When a Na_Nb center in niobium nitride (P-6m2, No. 187) (rich limits set by the pure elements or spontaneous vacancies, ignoring other compounds) is calculated with PBEsol on r2SCAN geometries (remark: not checked against measurements; a structure wasn't relaxed in its final electronic state), the Na impurity formation energy in the Nb-rich limit, referenced to bulk Na is 3.84 eV and the Na impurity formation energy in the N-rich limit, referenced to bulk Na is 1.18 eV.

We ran RPBE on r2SCAN geometries on an Os_C center in ditungsten carbide (P-31m, No. 162) (the lowest of the inequivalent sites) (remark: not checked against measurements) and found that its solution energy of Os relative to bulk Os and diamond is 4.99 eV.

When an added Co atom in a-SnO2 (charge +2, Fermi level at mid-gap, mean over cells' lowest sites) is calculated with r2SCAN meta-GGA (remark: not checked against measurements; a learned potential made the glass), the E_sol vs. bulk Co is -2.84 eV and the incorporation energy relative to an isolated Co atom is -7.46 eV.

When vanadium incorporated on the Pt sublattice in platinum dialuminide (Fm-3m, No. 225) is calculated with PBEsol on r2SCAN geometries (remark: not checked against measurements), the V impurity formation energy, referenced to bulk V and bulk Pt is 4.62 eV.

We ran r2SCAN+rVV10 on r2SCAN geometries on an added Co atom in a-Ga2O3 (charge +3, Fermi level at mid-gap, mean over cells' lowest sites) (remark: not checked against measurements; a learned potential made the glass) and found that its E_sol vs. bulk Co is -0.95 eV and its incorporation energy relative to an isolated Co atom is -5.84 eV.

When a Cl_i center in Ti2CN (I41/amd, No. 141) (most stable site, Cl taken from Cl2 gas) is calculated with RPBE on rescaled r2SCAN geometries (remark: not checked against measurements; the lowest interstitial has a host atom off its site, which may take a high barrier to reach; in the undisturbed crystal it would dissolve less, bind to vacancies much more strongly and perhaps move faster; the small cell strains the interstitial, raising its energy), the energy of solution ΔE_sol (ZPE not included) is 6.42 eV and the E_sol incl. r2SCAN ZPE is 6.46 eV.

When V on Al's site in NiAl (Pm-3m) (rich limits set by the pure elements or spontaneous vacancies, ignoring other compounds) is calculated with PBEsol on r2SCAN geometries (remark: not checked against measurements), the V impurity formation energy in the Ni-rich limit, referenced to bulk V is -0.04 eV and the V impurity formation energy in the Al-rich limit, referenced to bulk V is 1.08 eV.

When oxygen trapped by the silicon vacancy in vanadium disilicide (P6222, No. 180) (O next to 1 Si and 2 V, including the vacancy's formation, O taken from H2O with release of H2, removed Si referred to the pure element) is calculated with r2SCAN+rVV10 on rescaled r2SCAN geometries (remark: not checked against measurements), the energy of solution ΔE_sol (ZPE not included) is 2.88 eV and the E_sol incl. r2SCAN ZPE is 2.66 eV.

When a single Y interstitial in silicon-rich amorphous SiN:H with 13% H content (charge +1, Fermi level at mid-gap, mean over cells' lowest sites) is calculated with DD-PBE0 on r2SCAN geometries (remark: not checked against measurements; the glass is a bond-switching model), the incorporation energy relative to an isolated Y atom is -5.17 eV.

When one Kr atom in amorphous TiSi2O6 (at one cell's lowest site, centred 3.07 Å from the nearest atom of the undisturbed glass, closest contact Kr to O 3.17 Å) is calculated with rev-vdW-DF2 on r2SCAN+rVV10 geometries (remark: not checked against measurements; a learned potential made the glass), the dissolution energy (referenced to the free gas, negative if favorable) is -0.21 eV.

When an Y_Nb center in niobium (Im-3m, No. 229) is calculated with optB86b-vdW on r2SCAN geometries (remark: not checked against measurements), the E_sol(Y) vs. bulk Y is 1.44 eV.

When an added Ag atom in a-InGaZnO4 (charge +1, Fermi level at mid-gap, mean over cells' lowest sites) is calculated with DD-PBE0 on r2SCAN geometries (remark: not checked against measurements; a learned potential made the glass), the incorporation energy relative to an isolated Ag atom is -2.42 eV.

We ran r2SCAN meta-GGA on an extra Be atom in organosilicate glass (SiCOH) with CH2 as a quarter of its bridges (charge 0, mean over cells' lowest sites) (remark: not checked against measurements; the glass is a bond-switching model) and found that its E_sol vs. bulk Be is 0.79 eV and its incorporation energy relative to an isolated Be atom is -3.00 eV.

When a Be_C center in molybdenum monocarbide (P-6m2, No. 187) is calculated with r2SCAN meta-GGA (remark: not checked against measurements), the solution energy of Be relative to bulk Be and diamond is 3.24 eV.

When one Fe interstitial in FSG (SiOF) with 7% F (charge +3, Fermi level at mid-gap, mean over cells' lowest sites) is calculated with r2SCAN+rVV10 on r2SCAN geometries (remark: not checked against measurements; the glass is a bond-switching model), the E_sol vs. bulk Fe is 8.18 eV and the incorporation energy relative to an isolated Fe atom is 3.30 eV.

We ran PBEsol on r2SCAN geometries on interstitial Mn in TiSi2 (Cmcm) (remark: not checked against measurements) and found that its E_sol(Mn) vs. bulk Mn is 0.72 eV.

We ran PBEsol on r2SCAN geometries on a Ca_Ir center in iridium oxide (P42/mnm, No. 136) (rich limits set by the pure elements or spontaneous vacancies, ignoring other compounds) (remark: not checked against measurements) and found that its Ca impurity formation energy in the Ir-rich limit, referenced to bulk Ca is -3.35 eV and its Ca impurity formation energy in the O-rich limit, referenced to bulk Ca is -6.01 eV.

We ran RPBE on r2SCAN geometries on vanadium on a lattice site in tungsten (Pm-3n, No. 223) (the lowest of the inequivalent sites) (remark: not checked against measurements) and found that its E_sol(V) vs. bulk V is -0.23 eV.

We ran PBEsol on rescaled r2SCAN geometries on a Cl_i center in Ta2AlC (P63/mmc, No. 194) (most stable site, Cl next to 2 Ta and 3 Al, Cl taken from Cl2 gas) (remark: not checked against measurements) and found that its energy of solution ΔE_sol (ZPE not included) is 1.93 eV and its E_sol incl. r2SCAN ZPE is 1.97 eV.

When interstitial F in MoP (P-6m2) (most stable site, F next to 3 Mo and 6 P, F taken from F2 gas) is calculated with RPBE on rescaled r2SCAN geometries (remark: not checked against measurements), the energy of solution ΔE_sol (ZPE not included) is 1.37 eV and the E_sol incl. r2SCAN ZPE is 1.42 eV.

When a La_Rh center in rhodium silicide (Pnma, No. 62) (rich limits set by the pure elements or spontaneous vacancies, ignoring other compounds) is calculated with r2SCAN meta-GGA (remark: not checked against measurements), the La impurity formation energy in the Rh-rich limit, referenced to bulk La is 3.46 eV and the La impurity formation energy in the Si-rich limit, referenced to bulk La is 1.76 eV.

When one HF molecule in amorphous GeO2 (at one cell's lowest site, centred 2.54 Å from the nearest atom of the undisturbed glass, closest contact H to O 1.59 Å) is calculated with rev-vdW-DF2 on r2SCAN+rVV10 geometries (remark: not checked against measurements; a learned potential made the glass), the dissolution energy (referenced to the free gas, negative if favorable) is -0.51 eV.

We ran r2SCAN+rVV10 on one NH3 molecule in Si44O66 model of amorphous SiOₓ with x = 1.5 (at one cell's lowest site, centred 2.84 Å from the nearest atom of the undisturbed glass, closest contact H to O 2.22 Å) (remark: not checked against measurements; the glass is a bond-switching model) and found that its dissolution energy (referenced to the free gas, negative if favorable) is -0.66 eV and its zero-point energy correction to the solution energy is 0.09 eV.

We ran r2SCAN meta-GGA on a Rh_Al center in titanium trialuminide (I4/mmm, No. 139) (the lowest of the inequivalent sites, rich limits set by the pure elements or spontaneous vacancies, ignoring other compounds) (remark: not checked against measurements) and found that its Rh impurity formation energy in the Ti-rich limit, referenced to bulk Rh is -0.82 eV and its Rh impurity formation energy in the Al-rich limit, referenced to bulk Rh is -0.24 eV.

When an extra V atom in amorphous Ni50Ta50 (relaxed from the largest voids, mean over sites) is calculated with PBEsol on r2SCAN geometries (remark: not checked against measurements; a learned potential made the glass), the E_sol vs. bulk V is 0.66 eV and the solution energy at the easiest hop's saddle against bulk V is 1.88 eV.

We ran r2SCAN meta-GGA on an extra Y atom in amorphous ZrB2 (relaxed from the largest voids, mean over sites) (remark: not checked against measurements; a learned potential made the glass; the glass settled further at some sites) and found that its E_sol vs. bulk Y is 1.42 eV.

When Na on Si's site in NiSi2 (Fm-3m) (rich limits set by the pure elements or spontaneous vacancies, ignoring other compounds) is calculated with optB86b-vdW on r2SCAN geometries (remark: not checked against measurements), the Na impurity formation energy in the Ni-rich limit, referenced to bulk Na is 0.54 eV and the Na impurity formation energy in the Si-rich limit, referenced to bulk Na is 1.03 eV.

We ran optB86b-vdW on r2SCAN geometries on interstitial Ir in Ni3Si (Pm-3m) (remark: not checked against measurements; it pushes an atom of Ni off its site) and found that its E_sol(Ir) vs. bulk Ir is 3.65 eV.

When Li on Ta's site in Ta2C (P-3m1) is calculated with RPBE on r2SCAN geometries (remark: not checked against measurements), the Li impurity formation energy, referenced to bulk Li and bulk Ta is 2.84 eV.

We ran RPBE on r2SCAN geometries on an In_Si center in pentatitanium trisilicide (P63/mcm, No. 193) (rich limits set by the pure elements or spontaneous vacancies, ignoring other compounds) (remark: not checked against measurements) and found that its In impurity formation energy in the Ti-rich limit, referenced to bulk In is 0.35 eV and its In impurity formation energy in the Si-rich limit, referenced to bulk In is 2.35 eV.

When a Ti_Zr center in zirconium carbide (Fm-3m, No. 225) is calculated with RPBE on r2SCAN geometries (remark: not checked against measurements), the Ti impurity formation energy, referenced to bulk Ti and bulk Zr is 0.59 eV.

When interstitial O in Ta4N5 (I4/m) (most stable site, O next to 3 Ta and 4 N, O taken from H2O with release of H2) is calculated with RPBE on rescaled r2SCAN geometries (remark: not checked against measurements), the energy of solution ΔE_sol (ZPE not included) is 3.64 eV and the E_sol incl. r2SCAN ZPE is 3.46 eV.